Computed values

We ran a mean-field microkinetic model on rev-vdW-DF2 (worse than guessing on published processes) on thermal ALD of nickel films on Ni(111) from [Ni(acac)2] with consecutive O$_2$ and H$_2$ exposures (doses: 10 Pa for 2 s then 100 Pa for 10 s then 100 Pa for 10 s, with 5 s purges, acac: acetylacetonate) (remark: this model missed its lab check; may miss an oxide, with no Hubbard U; the model has no sink for the precursor's carbon, so any that stays limits growth; no sign that the precursor is stable; the precursor may go on decomposing, so the real window may end far lower; the film may be impure) and found that its top of the ALD temperature window over a 50 to 400 °C sweep is 400 °C.